DFT results

Calculations on La2 Li1 Nb1 O6 (space group P2₁/c) with HSE06 hybrid DFT yield a net magnetization of 0.0 Bohr magnetons per atom.
With GGA-PBEsol, we obtain for Cu4 Ge4 Sc3 (space group Immm) a net magnetization of 0.0 Bohr magnetons per atom.
Calculations on As4 Be1 Ge2 Mg1 (space group I4̄2m) with HSE06 hybrid DFT yield a net magnetization of 0.0 Bohr magnetons per atom.
Calculations on ordered HgTe₀.₂₅Se₀.₇₅ (space group Pmn2₁) with r²SCAN+rVV10 yield a net magnetization of 0.0 Bohr magnetons per atom.
Calculations on As3 Bi1 Te6 (space group R3m) with HSE06+D3 yield a net magnetization of 0.0 Bohr magnetons per atom.
With GGA-PBEsol, we obtain for Cu1 In2 Sc1 (space group Cmcm) a net magnetization of 0.0 Bohr magnetons per atom.
With r²SCAN+U, we obtain for Cu8 Fe1 O22 Sr6 Y3 (space group Pmm2) a net magnetization of 0.0 Bohr magnetons per atom.
With r2SCAN meta-GGA, we obtain for ordered Cd₀.₈Zn₀.₂Se (space group R3m) a net magnetization of 0.0 Bohr magnetons per atom.